First-principles data

Compound & Symmetry & System & Theory & Remark & Result \\
\hline
AgInGeS4 & I-4, tetragonal & holes & r2SCAN + SOC & - & Seebeck coefficient at 300 K (doping 1e+18 per cm³) 713 μV/K; Seebeck coefficient at 300 K (doping 1e+19 per cm³) 515 μV/K; Seebeck coefficient at 300 K (doping 1e+20 per cm³) 320 μV/K; Seebeck coefficient at 300 K (doping 1e+21 per cm³) 148 μV/K \\
AgScP$_{2}$S$_{6}$ & P$\bar{3}$1c & hole-type charge carriers & HSE06 + SOC & - & Seebeck coefficient at 300 K (doping 1e+18 per cm³) 740 μV/K; Seebeck coefficient at 300 K (doping 1e+19 per cm³) 542 μV/K; Seebeck coefficient at 300 K (doping 1e+20 per cm³) 344 μV/K; Seebeck coefficient at 300 K (doping 1e+21 per cm³) 151 μV/K \\
Cu$_{3}$AuS$_{2}$ & P1 & hole-type charge carriers & r2SCAN + SOC & The undoped crystal's own electrons and holes change the coefficient by 10 μV/K or more up to 10¹⁸ per cm³ at 600 K and up to 10¹⁹ at 900 K, and the second set's often at heavier doping and lower temperature too. Those values, of which some even have their sign reversed, hang on the gap, and on giving electrons and holes the same relaxation time. r2SCAN usually makes a gap too narrow. HSE06 gives these bands a gap of 1.12 eV & Seebeck coefficient at 300 K (doping 1e+18 per cm³) 444 μV/K; Seebeck coefficient at 300 K (doping 1e+19 per cm³) 250 μV/K; Seebeck coefficient at 300 K (doping 1e+20 per cm³) 91 μV/K; Seebeck coefficient at 300 K (doping 1e+21 per cm³) 43 μV/K \\
Li$_{6}$O(PO$_{4}$)Br & F$\bar{4}$3m & n-type carriers & r2SCAN + SOC & - & Seebeck coefficient at 300 K (doping 1e+18 per cm³) -416 μV/K; Seebeck coefficient at 300 K (doping 1e+19 per cm³) -224 μV/K; Seebeck coefficient at 300 K (doping 1e+20 per cm³) -75 μV/K \\
HfP2O7 & Pa-3 & electrons & r2SCAN + SOC & - & Seebeck coefficient at 300 K (doping 1e+18 per cm³) -584 μV/K; Seebeck coefficient at 300 K (doping 1e+19 per cm³) -388 μV/K; Seebeck coefficient at 300 K (doping 1e+20 per cm³) -205 μV/K; Seebeck coefficient at 300 K (doping 1e+21 per cm³) -65 μV/K \\
Pd$_{2}$OF$_{2}$ & I4$_{1}$/amd & n-type carriers & r2SCAN + SOC & The undoped crystal's own electrons and holes change the coefficient by 10 μV/K or more up to 10¹⁸ per cm³ at 900 K, and the second set's often at heavier doping and lower temperature too. Those values hang on the gap, and on giving electrons and holes the same relaxation time. r2SCAN usually makes a gap too narrow. HSE06 gives these bands a gap of 2.87 eV & Seebeck coefficient at 300 K (doping 1e+18 per cm³) -715 μV/K; Seebeck coefficient at 300 K (doping 1e+19 per cm³) -517 μV/K; Seebeck coefficient at 300 K (doping 1e+20 per cm³) -318 μV/K; Seebeck coefficient at 300 K (doping 1e+21 per cm³) -118 μV/K \\
SrSnTe$_{2}$ & P4/mmm & n-type carriers & HSE06 + SOC & - & Seebeck coefficient at 300 K (doping 1e+18 per cm³) -266 μV/K; Seebeck coefficient at 300 K (doping 1e+19 per cm³) -117 μV/K; Seebeck coefficient at 300 K (doping 1e+20 per cm³) -62 μV/K \\
NH$_{4}$BPO$_{4}$F & P2$_{1}$3 & n-type carriers & r2SCAN + SOC & - & Seebeck coefficient at 300 K (doping 1e+18 per cm³) -420 μV/K; Seebeck coefficient at 300 K (doping 1e+19 per cm³) -227 μV/K; Seebeck coefficient at 300 K (doping 1e+20 per cm³) -75 μV/K \\